HSE06 predicts that a regular Si-Si bond with added OH near the interface of nitrided SiO2 on Si(001) (1.2 Å into the Si from interface 1) (remark: one site in one model; its rebonding leaves an atom further out short of a bond; the defect moves or rebonds away from this site; this method missed its lab check) has a Fermi-contact term A_iso for Si-29, atom of highest spin density, q = 0 of -122.3 MHz. HSE06 predicts that a Si vacancy with added 3 H near the interface of Si3N4 on Si(001) (1.2 Å into the Si from interface 1) (remark: one site in one model; this method missed its lab check) has a Fermi-contact term A_iso for Si-29, atom of highest spin density, q = 0 of -220.2 MHz. HSE06 gives an O vacancy with added 2 H near the interface of SiO2 on the polar faces of 4H-SiC (model 3) (0.8 Å into the amorphous SiO2 from interface 1, the Si face, (0001), of 4H-SiC against SiO2) (remark: one site in one model; this method missed its lab check) a Fermi-contact term A_iso for Si-29, atom of highest spin density, q = +1 of -620.0 MHz.